DFT results

Task: estimate the DFT (r2SCAN) result for Sr_Ti in rutile (TiO2) (site fraction 1/16) (remark: doubtful: the moment doesn't fit the electron count, so bands are partly filled on this k-mesh).
Answer: net spin magnetic moment per cell 0.913 Bohr magnetons and largest local magnetic moment (spin contribution) 0.700 Bohr magnetons

Task: estimate the hybrid DFT (HSE06) result for Mg_Zn in Zn2SiO4 in I-42d, tetragonal (site fraction 1/8).
Answer: calculated largest energy gap near the Fermi level 4.796 eV and calculated electronic gap between occupied and empty levels 4.796 eV
In experiments on undoped Zn2SiO4 (willemite, R-3), the band gap is 5.4 eV.